DFT results

At the PBEsol level, ordered Ru₃Al₂Si₀.₅Ge₀.₅ (C2/m, no. 12) (-1% uniaxial strain along [100]) shows an optical reflectivity at a wavelength of 589 nm of 31.33 %, a RI at 589 nm of 2.705, an optical extinction coefficient at a wavelength of 589 nm of 1.425, a RI at 193 nm of 2.845 and an optical extinction coefficient at a wavelength of 193 nm of 1.508.
At the r²SCAN level, NbPt (Pm3̄m, no. 221) shows an optical reflectivity at a wavelength of 589 nm of 69.42 %, an optical extinction coefficient at a wavelength of 589 nm of 3.242 and a RI at 193 nm of 1.676.
According to AM05, Au (+0.75% biaxial strain in the (111) plane) has an optical reflectivity at a wavelength of 589 nm of 54.34 %, a RI at 589 nm of 1.341, an optical extinction coefficient at a wavelength of 589 nm of 2.503, a RI at 193 nm of 1.891 and an optical extinction coefficient at a wavelength of 193 nm of 1.474. Experimentally, unstrained Au (Fm-3m) has a refractive index of 0.18 (at 589 nm, 300 K).
According to r²SCAN, Pb₂FeTaO₆ (P4/mmm, no. 123) (-2.4% biaxial strain in the (110) plane) (remark: not the ground state) has an optical reflectivity at a wavelength of 589 nm of 22.31 %, a RI at 589 nm of 2.789, an optical extinction coefficient at a wavelength of 589 nm of 0.042, a RI at 193 nm of 2.159 and an optical extinction coefficient at a wavelength of 193 nm of 1.955.
At the mBEEF level, AlBiS (Pnma, no. 62) (remark: doubtful: the result may have an error that comes from the set-up or the analysis) shows an optical reflectivity at a wavelength of 589 nm of 26.82 %.
At the PBEsol level, ordered In₀.₇₅Ga₀.₂₅Lu (P4/mmm, no. 123) shows an optical reflectivity at a wavelength of 589 nm of 54.84 %, a RI at 589 nm of 3.068, an optical extinction coefficient at a wavelength of 589 nm of 3.260, a RI at 193 nm of 1.155 and an optical extinction coefficient at a wavelength of 193 nm of 2.219.
According to mBEEF, HgGeSe (P3m1, no. 156) has an optical reflectivity at a wavelength of 589 nm of 48.20 %, a RI at 589 nm of 4.557, an optical extinction coefficient at a wavelength of 589 nm of 2.076, a RI at 193 nm of 0.715 and an optical extinction coefficient at a wavelength of 193 nm of 1.898.
According to PBEsol, BaIrPb (P4/nmm, no. 129) has an optical reflectivity at a wavelength of 589 nm of 48.80 %, a RI at 589 nm of 2.522, an optical extinction coefficient at a wavelength of 589 nm of 2.702, a RI at 193 nm of 1.228 and an optical extinction coefficient at a wavelength of 193 nm of 1.932.
At the r²SCAN+rVV10 level, beta-PbO2 (P42/mnm) (+3% biaxial strain in the (001) plane) shows an optical reflectivity at a wavelength of 589 nm of 20.78 %, a RI at 589 nm of 2.455, an optical extinction coefficient at a wavelength of 589 nm of 0.678, a RI at 193 nm of 1.648 and an optical extinction coefficient at a wavelength of 193 nm of 0.809. Experimentally, unstrained PbO2 (plattnerite, P42/mnm) has a refractive index of 2.229 (at 589 nm, single value).
At the PBEsol level, Au₃InSb₂ (Cmcm, no. 63) shows an optical reflectivity at a wavelength of 589 nm of 78.11 %, a RI at 589 nm of 1.764, an optical extinction coefficient at a wavelength of 589 nm of 4.958 and an optical extinction coefficient at a wavelength of 193 nm of 1.852.
According to LDA, ZrAg5 (P4/mmm) has an optical reflectivity at a wavelength of 589 nm of 73.66 %, a RI at 589 nm of 1.482, an optical extinction coefficient at a wavelength of 589 nm of 4.043, a RI at 193 nm of 1.029 and an optical extinction coefficient at a wavelength of 193 nm of 1.546.
According to LDA, CrMn₃Ni₂ (Amm2, no. 38) has an optical reflectivity at a wavelength of 589 nm of 72.95 %, a RI at 589 nm of 3.735, an optical extinction coefficient at a wavelength of 589 nm of 5.729, a RI at 193 nm of 0.907 and an optical extinction coefficient at a wavelength of 193 nm of 2.198.
At the PBEsol level, D022 NbPd3 (I4/mmm) (-2.4% biaxial strain in the (001) plane) shows an optical reflectivity at a wavelength of 589 nm of 54.45 %, a RI at 589 nm of 4.866, an optical extinction coefficient at a wavelength of 589 nm of 2.885, a RI at 193 nm of 0.923 and an optical extinction coefficient at a wavelength of 193 nm of 2.304.
At the PBEsol level, Ti₂VSi₂ (P4/mbm, no. 127) shows an optical reflectivity at a wavelength of 589 nm of 52.33 %, a RI at 589 nm of 3.488, an optical extinction coefficient at a wavelength of 589 nm of 3.021, a RI at 193 nm of 1.948 and an optical extinction coefficient at a wavelength of 193 nm of 2.328.
At the OFR2 level, Ta₂ZrS₂Se₄ (P3m1, no. 156) shows an optical reflectivity at a wavelength of 589 nm of 25.29 %, a RI at 589 nm of 2.948, an optical extinction coefficient at a wavelength of 589 nm of 0.445, a RI at 193 nm of 1.986 and an optical extinction coefficient at a wavelength of 193 nm of 2.083.
At the PBEsol level, Ag3CuAl4 (Pmmm) shows an optical reflectivity at a wavelength of 589 nm of 79.51 %, a RI at 589 nm of 1.343, an optical extinction coefficient at a wavelength of 589 nm of 4.554 and an optical extinction coefficient at a wavelength of 193 nm of 1.772.
According to rev-vdW-DF2, GeOTe (P2₁/m, no. 11) has an optical reflectivity at a wavelength of 589 nm of 41.76 %, a RI at 589 nm of 2.709, an optical extinction coefficient at a wavelength of 589 nm of 2.202, a RI at 193 nm of 1.445 and an optical extinction coefficient at a wavelength of 193 nm of 1.982.
According to GAM, TaMoCo₆ (I4mm, no. 107) has an optical reflectivity at a wavelength of 589 nm of 67.83 %, a RI at 589 nm of 3.991, an optical extinction coefficient at a wavelength of 589 nm of 4.971, a RI at 193 nm of 0.910 and an optical extinction coefficient at a wavelength of 193 nm of 2.444.
At the PBEsol level, Ag₂GeSTe₂ (Cmc2₁, no. 36) (-1.6% uniaxial strain along [100]) shows an optical reflectivity at a wavelength of 589 nm of 29.75 %, a RI at 589 nm of 2.913, an optical extinction coefficient at a wavelength of 589 nm of 1.129, a RI at 193 nm of 1.519 and an optical extinction coefficient at a wavelength of 193 nm of 1.929.
At the HSE06+BSE level, ordered Hg₀.₂Mg₀.₈S (I4̄, no. 82) shows an optical reflectivity at a wavelength of 589 nm of 17.32 % and a RI at 589 nm of 2.426.
At the r²SCAN level, In2Al3N3P2 (R3m) shows an optical reflectivity at a wavelength of 589 nm of 19.50 %, a RI at 589 nm of 2.577, an optical extinction coefficient at a wavelength of 589 nm of 0.099, a RI at 193 nm of 2.173 and an optical extinction coefficient at a wavelength of 193 nm of 2.136.
According to rev-vdW-DF2, ordered Hf₀.₅Zr₀.₅Se₃ (Pm, no. 6) (on the lattice of HfZrS6) has an optical reflectivity at a wavelength of 589 nm of 34.80 %, a RI at 589 nm of 2.245, an optical extinction coefficient at a wavelength of 589 nm of 1.801, a RI at 193 nm of 1.632 and an optical extinction coefficient at a wavelength of 193 nm of 2.259.
At the r²SCAN-L level, RuIrCo (Pmm2, no. 25) (remark: doubtful) shows an optical reflectivity at a wavelength of 589 nm of 75.94 %, a RI at 589 nm of 3.072, an optical extinction coefficient at a wavelength of 589 nm of 5.873, a RI at 193 nm of 0.863 and an optical extinction coefficient at a wavelength of 193 nm of 2.060.
At the WC level, Zr₂AuAl₃ (R3̄m, no. 166) shows an optical reflectivity at a wavelength of 589 nm of 51.98 %, a RI at 589 nm of 3.323, an optical extinction coefficient at a wavelength of 589 nm of 2.999, a RI at 193 nm of 1.157 and an optical extinction coefficient at a wavelength of 193 nm of 2.538.